Simulation summary

Pd6Ag2B [Fm-3m]
functional: r²SCAN
density of states N(E) averaged over approximately EF ± 0.2 eV: 0.369 states/eV per atom

PdAu2Al4 [R-3m]
functional: SevenNet-l3i5 (machine-learned potential)
second-order elastic constant C11: 102.0 GPa
second-order elastic constant C12: 102.2 GPa
second-order elastic constant C13: 91.96 GPa
second-order elastic constant C33: 177.9 GPa
second-order elastic constant C44: 33.26 GPa